Calculated properties

Task: estimate the r²SCAN+rVV10 result for an S atom (bonded to H and C, and to Zn of the surface) of intact adsorbed EtSH on pristine (10-10)-oriented slab of wurtzite-phase ZnO (coverage 0.75 × 10¹⁴ cm⁻²) (remark: at best metastable, as a reacted form is lower).
Answer: bond length S-H 1.35 Å, bond length S-C 1.83 Å, bond length S-Zn (to the surface) 2.39 Å and height above the adsorbate-free surface's top heavy atom 2.1 Å

Task: estimate the r²SCAN+rVV10 result for an S atom (bonded to H and C, and to Ti of the surface) of intact adsorbed EtSH on pristine (101) facet of anatase TiO2 (coverage 0.86 × 10¹⁴ cm⁻²).
Answer: bond length S-H 1.35 Å, bond length S-C 1.83 Å, bond length S-Ti (to the surface) 2.71 Å and height above the adsorbate-free surface's top heavy atom 1.8 Å